Simulation summary

bare TiN (100) substrate, W atom (in C10H24N3W; bonded to 3 N, and to N of the surface) of the adsorbed product of the step W(NtBu)2(NMe2)2 → W(NtBu)2(NMe2)* + NMe2*, adsorption density 0.86 nm⁻²
functional: r²SCAN ΔSCF on r²SCAN+rVV10 geometries
remark: not checked against measurements; the product may have lower forms; less sure for a transition metal in a compound
core-level W 4f7/2 binding-energy shift (relative to W bonded to 4 N in gaseous W(NtBu)2(NMe2)2, after adding the adsorbate-free surface's work function): -2.92 eV
initial-state part of the W 4f7/2 shift (relative to W bonded to 4 N in gaseous W(NtBu)2(NMe2)2, after adding the adsorbate-free surface's work function): -0.36 eV
final-state (screening) part of the W 4f7/2 shift (relative to W bonded to 4 N in gaseous W(NtBu)2(NMe2)2, after adding the adsorbate-free surface's work function): -2.56 eV